Σ5(210) Ir GB with Si_i at site 1 by r2SCAN (our DFT code, on a learned potential's structure, mesh ang: 32, spin orbit: True) -> ΔE_seg per defect -1.40 eV
Σ = 5 (210) iridium grain boundary with chlorine segregated to the tight substitutional site by r2SCAN (our DFT code, on a learned potential's structure, mesh ang: 32) -> ΔE_seg per defect -1.17 eV
(11-23) grain boundary in ruthenium with sulfur occupying interstitial position 2 by r2SCAN (our DFT code, on a learned potential's structure, grain ang: 15, mesh ang: 32, relaxed ang: 10) -> ΔE_seg per defect -2.41 eV
Rh Σ7(123) GB with interstitial O at site 2 by r2SCAN (our DFT code, on a learned potential's structure, mesh ang: 32) -> ΔE_seg per defect -0.83 eV
second variant of the (21-30) grain boundary in ruthenium with both its loosely packed atom and its tightly packed atom missing by r2SCAN -> ΔE_seg per defect -1.11 eV, grain boundary energy 3.705 J/m², grain boundary excess volume 0.762 Å, resistance-area product 1.100 fΩ m²
Ru (10-11) grain boundary with substitutional O at the loose site in a 2-fold supercell by r2SCAN -> ΔE_seg per defect 0.64 eV, grain boundary energy 0.96 J/m², grain boundary excess volume 0.615 Å, resistance-area product 0.617 fΩ m²
Σ5(210) Rh grain boundary with B at interstitial site 1 and P at the loose substitutional site by HSE06 (VASP, on a learned potential's structure, coarse mesh) -> ΔE_seg per defect -1.14 eV
Σ = 5 (310) CSL boundary in Mo containing a monovacancy at the site of small atomic volume by PET-MAD (a learned potential, grain ang: 20, relaxed ang: 14) -> ΔE_seg per defect -2.65 eV, grain boundary energy 1.63 J/m², grain boundary excess volume 0.201 Å
a Σ9(221) grain boundary in Cu with C in hole 1 and C in hole 3 and O for its roomy atom and S for its tight atom by r2SCAN (our DFT code, on a learned potential's structure, coarse mesh) -> ΔE_seg per defect -0.62 eV, grain boundary energy -1.22 J/m²
Ru (10-15) grain boundary with C at interstitial site 3 and substitutional O at the tight site by r2SCAN (our DFT code, on a learned potential's structure, mesh ang: 32) -> ΔE_seg per defect -1.43 eV
second variant of the (21-30) grain boundary in ruthenium with carbon occupying interstice 1 by r2SCAN (our DFT code, on a learned potential's structure, coarse mesh) -> ΔE_seg per defect -1.28 eV
a Σ13(510) grain boundary in Mo with N in hole 1 by r2SCAN -> ΔE_seg per defect -1.69 eV, grain boundary energy 0.88 J/m², grain boundary excess volume 0.304 Å